compound  symmetry  system  theory  remark  result
3C-SiC  F-43m  Hf on Si's site, neutral  HSE06 (partly with r2SCAN force constants) + T-matrix and Boltzmann transport  the same calculation in r2SCAN missed its lab check; from a small supercell, whose images affect the defect strongly  threshold defect concentration (lowering the lattice thermal conductivity at 300 K by 10%) 1.4e+18 cm⁻³; threshold defect concentration (lowering the lattice thermal conductivity at 300 K by 50%) 3.4e+19 cm⁻³
amorphous InGaZnO$_4$  -  Ga atom (bonded to 5 O at 1.88 to 1.97 Å), no defects, quench #7  r2SCAN with semicore states  such values missed their lab check; a learned potential made the glass  quadrupole coupling C_Q of ⁷¹Ga 16.7 MHz
SiHBr3 adsorbed on Si-terminated hexagonal MoSi2(10-11)  -  -  rev-vdW-DF2  this method missed its lab check on binding energies  harmonic free energy of adsorption at 10 Pa (200 °C) 0.78 eV; harmonic free energy of adsorption at 10 Pa (300 °C) 1.03 eV; harmonic free energy of adsorption at 10 Pa (400 °C) 1.28 eV
amorphous InGaZnO_x (In/Ga/Zn molar ratio 5/1/3)  -  O atom (bonded to 4 In at 2.15 to 2.39 Å), no defects, quench #4  r2SCAN  such values missed their lab check; a learned potential made the glass; the sign means little, as η is near 1  quadrupole coupling C_Q of ¹⁷O -2.59 MHz; field-gradient asymmetry η 0.90